Q: What does transition-state theory on HSE06-D3(BJ)//r2SCAN+rVV10 give for the reaction O-H* + Ru(dmbd)(CO)3 → O-Ru(CO)3(dmbd·H)* (Ru(dmbd)(CO)3 = tricarbonyl(2,3-dimethylbutadiene)ruthenium) on amorphous Al2O3 film surface with an areal OH density of 7.2/nm² (in-plane cell area 1.11 nm², pressure of the gas 10 Pa) (remark: r2SCAN+rVV10 missed its lab check on sticking probabilities; a lower path may exist; one patch of a glass that a learned potential made; the slab has a lower form; with estimated vibrations)?
A: The log10(k/s⁻¹) from the adsorbed state at 250 °C is 0.3.

Task: estimate the transition-state theory on optB88-vdW//r2SCAN+rVV10 result for the reaction EtOH → OEt* + H* (by O-H scission, opening one of the surface's Si-O bonds; EtOH = ethanol) on amorphous SiO2 with 4.1 OH per nm² (1.45 nm² cell, gas at 10 Pa) (remark: r2SCAN+rVV10 missed its lab check on sticking probabilities; a lower path may exist; one patch of a glass that a learned potential made; the slab has a lower form; with estimated vibrations).
Answer: log10(k/s⁻¹) from the adsorbed state at 250 °C -0.2

Q: What does transition-state theory on optB88-vdW//r2SCAN+rVV10 give for the reaction [C2H2N3]* + HfCl4 → Cl* + [C2H2N3]HfCl3 at a full inhibitor layer of 1,2,4-triazole (bound by triazole + NH2* → C2H2N3* + NH3; 3.4 per nm²) on a-Si3N4 slab terminated by NH2 (4.3 nm⁻²) and NH (4.3 nm⁻²) (in-plane cell area 1.16 nm², pressure of the gas 10 Pa) (remark: not checked against measurements; its edge-sharing tetrahedra may be unusually reactive; one patch of a glass that a learned potential made; the slab has a lower form; with estimated vibrations)?
A: The log10(k/s⁻¹) from the adsorbed state at 250 °C is -8.1.

Task: estimate the transition-state theory on rev-vdW-DF2//r2SCAN+rVV10 result for the reaction O-[C4H12NSi]* + TiCl4 → O-TiCl3* + [C4H12NSi]Cl* at a full inhibitor layer of bis(dimethylamino)dimethylsilane (bound by SiMe2(NMe2)2 + H* → SiC4H12N* + C2H7N; 2.0 per nm²), less one molecule per cell, on amorphous TiO2 film surface with an areal OH density of 4.1/nm² (in-plane cell area 1.46 nm², pressure of the gas 10 Pa) (remark: not checked against measurements; one patch of a glass that a learned potential made; with estimated vibrations).
Answer: log10(k/s⁻¹) from the adsorbed state at 250 °C 3.1

Q: What does transition-state theory on optB88-vdW//r2SCAN+rVV10 give for the reaction SnCl4 → SnCl3* + Cl* on amorphous HfO2 film surface with an areal OH density of 6.7/nm² (in-plane cell area 1.19 nm², pressure of the gas 10 Pa) (remark: r2SCAN+rVV10 missed its lab check on sticking probabilities; one patch of a glass that a learned potential made)?
A: The log10(k/s⁻¹) from the adsorbed state at 250 °C is 4.0.

Q: What does transition-state theory on rev-vdW-DF2//r2SCAN+rVV10 give for the reaction BuPO3H2 → C4H10O3P* + H* (by C-H scission; BuPO3H2 = butylphosphonic acid) on clean (111) facet of Cu (in-plane cell area 1.48 nm², pressure of the gas 10 Pa) (remark: this method missed its lab check on sticking probabilities; with estimated vibrations)?
A: The log10(k/s⁻¹) from the adsorbed state at 250 °C is -0.9.

Task: estimate the transition-state theory on optB88-vdW//r2SCAN+rVV10 result for the reaction Hf(OtBu)4 → C16H35HfO4* + H* (by C-H scission; Hf(OtBu)4 = tetrakis(tert-butoxo)hafnium) at a full inhibitor layer of butylphosphonic acid (bound by BuPO3H2 → PC4H10O3* + ½ H2; 5.7 per nm²) on bare Ru(0001) (1.57 nm² cell, gas at 10 Pa) (remark: not checked against measurements; a surface atom is drawn up, over an unknown barrier; from a constrained structure, not a true saddle; its electronic state is in doubt; the reference layer relaxed to a lower form; with estimated vibrations).
Answer: log10(k/s⁻¹) from the adsorbed state at 250 °C -72.5

Q: What does transition-state theory on rev-vdW-DF2//r2SCAN+rVV10 give for the reaction [S]* + MoF6 → F* + [S]MoF5* at a full inhibitor layer of butanethiol (bound by BuSH → C4H9* + S* + ½ H2; 2.7 per nm²) on clean (110) facet of W (in-plane cell area 1.48 nm², pressure of the gas 10 Pa) (remark: not checked against measurements; from a constrained structure, not a true saddle; with estimated vibrations)?
A: The log10(k/s⁻¹) from the adsorbed state at 400 °C is 3.8.

Q: What does transition-state theory on optB88-vdW//r2SCAN+rVV10 give for the reaction Ru(tmm)(CO)3 → Ru(tmm)(CO)2* + CO (Ru(tmm)(CO)3 = tricarbonyl(trimethylenemethane)ruthenium) at a full inhibitor layer of trimethoxy(propyl)silane (bound by Si(nPr)(OMe)3 + H* → SiC5H13O2* + CH4O; 1.8 per nm²), less one molecule per cell, on H/O/TiN(111) with a full O layer on the next-layer N sites and an H:O ratio of 1:3, H sitting on O (in-plane cell area 1.62 nm², pressure of the gas 10 Pa) (remark: not checked against measurements; a spectator ligand has slipped on or left its metal; from a constrained structure, not a true saddle; other bonds change too; the top may be a constrained point on the way into the layer; with estimated vibrations)?
A: The log10(k/s⁻¹) from the adsorbed state at 250 °C is -6.3.